Calculated properties

formula & symmetry & case & functional & result \\
\hline
Ba$_2$ZnWO$_6$ & #225 & - & r2SCAN+U & r2SCAN+U BTE 4ph share of heat-carrying phonon scattering at T = 300 K 12.0 % \\
CaWO4 & I41/a & - & r2SCAN+U & r2SCAN+U BTE 4ph share of heat-carrying phonon scattering at T = 300 K 4.9 % \\
inverse spinel NiFe$_2$O$_4$ & #91 & temperature: 300 & r2SCAN+U & r2SCAN+U BTE 4ph share of heat-carrying phonon scattering at T = 300 K 3.4 %; Λ$_{50}$ (r2SCAN+U phonon BTE, 300 K) 229.4 nm \\
ZrWO$_4$ & #13 & temperature: 300 & r2SCAN+U & r2SCAN+U BTE 4ph share of heat-carrying phonon scattering at T = 300 K 3.0 %; Λ$_{50}$ (r2SCAN+U phonon BTE, 300 K) 48.0 nm; relative increase in r²SCAN+U κ$_{ph}$ at T = 300 K with isotope scattering switched off 0.8 % \\
Dy$_2$MgReO$_6$ & #14 & temperature: 300 & r2SCAN+U & r2SCAN+U BTE 4ph share of heat-carrying phonon scattering at T = 300 K 12.0 %; Λ$_{50}$ (r2SCAN+U phonon BTE, 300 K) 56.7 nm \\
Cu3MgFe2O8 & C2/m & temperature: 300, grain: 20 & r2SCAN+U & r2SCAN+U BTE 4ph share of heat-carrying phonon scattering at T = 300 K 3.2 %; Λ$_{50}$ (r2SCAN+U phonon BTE, 300 K) 87.1 nm \\
MgRh2Ge2O8 & Imm2 & - & r2SCAN+U & r2SCAN+U BTE 4ph share of heat-carrying phonon scattering at T = 300 K 2.2 % \\
spinel MnGa$_2$O$_4$ & - & temperature: 300 & r2SCAN+U & r2SCAN+U BTE 4ph share of heat-carrying phonon scattering at T = 300 K 4.0 %; Λ$_{50}$ (r2SCAN+U phonon BTE, 300 K) 109.4 nm \\
LiNbO3-type ZnTiO$_3$ & - & - & r2SCAN+U & r2SCAN+U BTE 4ph share of heat-carrying phonon scattering at T = 300 K 10.9 % \\
CaMo$_2$O$_4$ & #227 & - & r2SCAN+U+rVV10 & r2SCAN+U BTE 4ph share of heat-carrying phonon scattering at T = 300 K 14.0 %; Λ$_{50}$ (r2SCAN+U phonon BTE, 300 K) 50.0 nm \\
Zn2Pd3O8 & C2/m & - & r2SCAN+U & r2SCAN+U BTE 4ph share of heat-carrying phonon scattering at T = 300 K 9.8 % \\
V$_3$Si$_2$O$_8$ & #64 & - & r2SCAN+U+rVV10 & r2SCAN+U BTE 4ph share of heat-carrying phonon scattering at T = 300 K 11.0 %; Λ$_{50}$ (r2SCAN+U phonon BTE, 300 K) 81.7 nm \\
KNiIO$_6$ & #149 & - & r2SCAN+U & r2SCAN+U BTE 4ph share of heat-carrying phonon scattering at T = 300 K 10.5 %; r2SCAN+U lattice thermal conductivity at 300 K for a grain size of 50 nm, normalized to the bulk value 60.7 % \\
O'3-NaNiO$_2$ & #12 & temperature: 300 & r2SCAN+U & r2SCAN+U BTE 4ph share of heat-carrying phonon scattering at T = 300 K 8.2 %; Λ$_{50}$ (r2SCAN+U phonon BTE, 300 K) 18.5 nm \\
TiICl$_2$ & #2 & - & r2SCAN+U+rVV10 & r2SCAN+U BTE 4ph share of heat-carrying phonon scattering at T = 300 K 10.3 %; Λ$_{50}$ (r2SCAN+U phonon BTE, 300 K) 22.7 nm \\
LaMoO$_3$ & #62 & temperature: 300 & r2SCAN+U & r2SCAN+U BTE 4ph share of heat-carrying phonon scattering at T = 300 K 8.0 %; Λ$_{50}$ (r2SCAN+U phonon BTE, 300 K) 41.1 nm \\
Cu$_2$NiSiO$_5$ & #15 & temperature: 300 & r2SCAN+U & r2SCAN+U BTE 4ph share of heat-carrying phonon scattering at T = 300 K 7.7 %; Λ$_{50}$ (r2SCAN+U phonon BTE, 300 K) 12.4 nm \\
PtVO4 & Cmmm & temperature: 300 & r2SCAN+U & r2SCAN+U BTE 4ph share of heat-carrying phonon scattering at T = 300 K 4.2 %; Λ$_{50}$ (r2SCAN+U phonon BTE, 300 K) 88.9 nm \\
delafossite CuGaO$_2$ & #166 & - & r2SCAN+U & r2SCAN+U BTE 4ph share of heat-carrying phonon scattering at T = 300 K 14.3 % \\
double perovskite Ba$_2$NiMoO$_6$ & - & temperature: 300 & r2SCAN+U & r2SCAN+U BTE 4ph share of heat-carrying phonon scattering at T = 300 K 7.0 %; Λ$_{50}$ (r2SCAN+U phonon BTE, 300 K) 32.2 nm \\
TlMn$_2$Cl$_6$ & #162 & temperature: 300 & r2SCAN+U+rVV10 & r2SCAN+U BTE 4ph share of heat-carrying phonon scattering at T = 300 K 15.0 %; Λ$_{50}$ (r2SCAN+U phonon BTE, 300 K) 8.3 nm \\